DFT results

When cubic rubidium selenide is calculated with HSE06, the formation enthalpy is -1.2 eV per atom. We ran r2SCAN on orthorhombic InCa<sub>2</sub>N in Cmcm and found that its magnetic moment is 0.0 μB per atom. When triclinic W<sub>12</sub>Sc<sub>7</sub>MnO<sub>48</sub> in P1 is calculated with r2SCAN, the formation enthalpy is -2.7 eV per atom. When triclinic WCd<sub>8</sub>Hg<sub>3</sub>Te<sub>12</sub> in P1 is calculated with r2SCAN+rVV10, the bulk elastic modulus is 40 GPa.